DFT results

At the rev-vdW-DF2 level, the band of the bend of OH bonded to Si (mixed with the Si-O stretch of OH bonded to Si; the lower in wavenumber of 2 such; one mode per cell) at the reacting site after the step O-H* + HfCl4 → O-HfCl3* + HCl on (0001) face of beta-Si3N4 carrying 6.0 OH sites and 6.0 NH sites per nm² (1.5 nm² supercell) (remark: not checked against measurements; the product may have lower forms) shows an infrared intensity (per cell, field normal to the surface) of 25 km/mol.
According to rev-vdW-DF2, the band of the antisymmetric C-H stretch of CH3 bonded to Si (6 modes per cell) at the reacting site after the step O-H* + SiMe3(NMe2) → O-SiMe3* + HNMe2 on (101) surface of α-cristobalite SiO2 with 4.9 Q³ silanols/nm² (1.6 nm² supercell) (remark: not checked against measurements; the product may have lower forms) has an infrared intensity (per cell, field normal to the surface) of 16 km/mol.
According to r2SCAN+rVV10, the band of the rock of SiH2 bonded to two O (mixed with the skeletal bend at SiH2 bonded to two O; one mode per cell) at the reacting site after the step O-H* + O-SiH2(NHtBu)* → (O)2SiH2* + tBuNH2 (earlier: SiH2(NHtBu)2 binds at O-H and loses NHtBu as tBuNH2) on amorphous InGaZnO4 with 6.9 OH/nm² (1.2 nm² supercell) (remark: not checked against measurements; one small patch, and a learned potential made the glass; the product may have lower forms) has an infrared intensity (per cell, field normal to the surface) of 27 km/mol.
According to r2SCAN+rVV10, the band of the antisymmetric N-H stretch of NH2 bonded to Si (2 modes per cell) at the reacting site before the step N-H* + Hf(NEtMe)4 → N-Hf(NEtMe)3* + HNEtMe on (2×1)-reconstructed Si(100) surface with each dimer capped by one NH2 and one H and all NH2 on the same side of the row (1.2 nm² supercell) (remark: not checked against measurements) has an infrared intensity (per cell, field normal to the surface) of 1.9 km/mol.